formula  case  theory  remark  transition level above valence band of In0.5Ga0.5As (-1/-3) [eV]  transition level above valence band of In0.5Ga0.5As (-2/-3) [eV]
an As vacancy near the interface of Al2O3 on cation-terminated In0.5Ga0.5As(001)  1.9 Å into the In0.5Ga0.5As from interface 2, the lower cation-terminated (001) face of In0.5Ga0.5As against Al2O3, at a site bonded to 2 Ga + 2 In  r²SCAN  one site in one model; one charge is only metastable; the defect moves or rebonds away from this site; includes a wider rearrangement of the stack; the same calculation in HSE06 missed its lab check  0.94  0.52